* Lu2Se3 (No. 15): optB86b-vdW (remark: doubtful: it includes the strain energy of another functional's geometry) energy relative to the R-3c structure -9.47 meV/atom